Computed values

the aqueous equilibrium [Au(C2H3O2)(H2O)] + C2H3O2⁻ ⇌ [Au(C2H3O2)2]⁻ + H2O, ligand, in any protonation state: acetate
functional: r²SCAN-D4/SMD//B3LYP-D4 with no outer waters
remark: the same calculation in ωB97M-V/SMD missed its lab check; the method's mean absolute error on like measurements is 10.1 log units
log10 of the complex formation constant at 25 °C: 8.7